tetragonal platinum monosulfide, -3% biaxial strain in the (100) plane by PET-MAD-S 1.6 (machine-learned potential) → lowest optical phonon at the zone centre (negative if imaginary) 101.9 cm⁻¹
wurtzite zinc sulphide by PBEsol → lowest optical phonon at the zone centre (negative if imaginary) 69.07 cm⁻¹, mean lattice thermal conductivity at 300 K 40.91 W/(m K), lattice thermal conductivity across the c axis at 300 K 40.19 W/(m K), lattice thermal conductivity along the c axis at 300 K 42.35 W/(m K), mean lattice thermal conductivity at 300 K with a single isotope of each element 46.75 W/(m K) [measured: ZnS (phase not stated): thermal conductivity = 0.27 W/(cm K) (300 K, pulse method); ZnS (wurtzite, P63mc): thermal conductivity = 27 W/(m K) (in the basal plane); ZnS (zincblende, F-43m): thermal conductivity = 0.264 W/(cm K), or 26.4 W/(m K) (273 K)]
LuK3BrCl5 [P1], on the lattice of Rb3LuBrCl5 by PBEsol → lowest optical phonon at the zone centre (negative if imaginary) 43.03 cm⁻¹, mean electronic relative permittivity 2.485, long-wavelength refractive index (mean over directions) 1.577
WRhCu4 [F-43m] by PET-OMAD-S (machine-learned potential) → lowest optical phonon at the zone centre (negative if imaginary) 89.51 cm⁻¹
AlZn2Ba2 [Immm], on the lattice of Sr2Zn2Al by PBEsol → lowest optical phonon at the zone centre (negative if imaginary) 62.32 cm⁻¹
GaSrNaF6 [P312] by r2SCAN → lowest optical phonon at the zone centre (negative if imaginary) 48.54 cm⁻¹
Be2K2PAs [P-6m2] by r2SCAN → lowest optical phonon at the zone centre (negative if imaginary) 76.09 cm⁻¹, mean lattice thermal conductivity at 300 K 11.69 W/(m K), lattice thermal conductivity across the c axis at 300 K 16.18 W/(m K), lattice thermal conductivity along the c axis at 300 K 2.701 W/(m K), mean lattice thermal conductivity at 300 K with a single isotope of each element 11.88 W/(m K)
Al4AuRu3 [Pmmm] by PET-MAD-S 1.6 (machine-learned potential) → lowest optical phonon at the zone centre (negative if imaginary) 99.45 cm⁻¹
Cd2MgS3 [P-3m1], +4.5% biaxial strain in the (0001) plane by AM05 → lowest optical phonon at the zone centre (negative if imaginary) 53.24 cm⁻¹, mean electronic relative permittivity 7.979, long-wavelength refractive index (mean over directions) 2.825
InAl3P3Sb [Pmm2], +1.5% biaxial strain in the (001) plane by r2SCAN → lowest optical phonon at the zone centre (negative if imaginary) 68.40 cm⁻¹
In2Al2N2PAs [Pmm2], -1% biaxial strain in the (100) plane by r2SCAN → lowest optical phonon at the zone centre (negative if imaginary) 88.59 cm⁻¹
InCuZrHf [I4/mmm], at 15 GPa by SevenNet-0 (machine-learned potential) → lowest optical phonon at the zone centre (negative if imaginary) 71.53 cm⁻¹
PtHfSr2O6 [C2/m], +3% biaxial strain in the (001) plane, other dimensions held by PBEsol → lowest optical phonon at the zone centre (negative if imaginary) 40.31 cm⁻¹, mean electronic relative permittivity 5.778, long-wavelength refractive index (mean over directions) 2.404
NbW2Ta2 [C2/m] by r2SCAN → lowest optical phonon at the zone centre (negative if imaginary) 104.5 cm⁻¹
SnNb2O6 (tin niobate) [C2/c], -3.6% uniaxial strain along [100] by PBEsol → lowest optical phonon at the zone centre (negative if imaginary) 67.15 cm⁻¹, mean electronic relative permittivity 7.039, long-wavelength refractive index (mean over directions) 2.653
BaRuTe [P-6m2] by LDA → lowest optical phonon at the zone centre (negative if imaginary) 67.75 cm⁻¹
PdCuAs [P4/nmm] by HSE06 → lowest optical phonon at the zone centre (negative if imaginary) 54.82 cm⁻¹
Al2ScN3 [P3m1], at 4 GPa by r2SCAN → lowest optical phonon at the zone centre (negative if imaginary) 119.2 cm⁻¹, mean lattice thermal conductivity at 300 K 97.17 W/(m K), lattice thermal conductivity across the c axis at 300 K 122.0 W/(m K), lattice thermal conductivity along the c axis at 300 K 47.52 W/(m K), mean lattice thermal conductivity at 300 K with a single isotope of each element 97.25 W/(m K)
NaK3N4F2 [Cm] by r2SCAN → lowest optical phonon at the zone centre (negative if imaginary) 89.53 cm⁻¹
IrCdRbH6 [F-43m] by HSE06 → lowest optical phonon at the zone centre (negative if imaginary) -49.76 cm⁻¹
Li2RuIn [F-43m] by BEEF-vdW → lowest optical phonon at the zone centre (negative if imaginary) 164.2 cm⁻¹
AlTe (aluminum monotelluride) [R-3m], started as R-3m by rev-vdW-DF2 → lowest optical phonon at the zone centre (negative if imaginary) 48.80 cm⁻¹, mean lattice thermal conductivity at 300 K 9.556 W/(m K), lattice thermal conductivity across the c axis at 300 K 13.58 W/(m K), mean lattice thermal conductivity at 300 K with a single isotope of each element 10.23 W/(m K)
Mg3GeO [Pm-3m] by r2SCAN → lowest optical phonon at the zone centre (negative if imaginary) 159.4 cm⁻¹
CdI2-type silicon disulfide [P-3m1], +2.25% uniaxial strain along [11-20] by rev-vdW-DF2 → lowest optical phonon at the zone centre (negative if imaginary) 223.9 cm⁻¹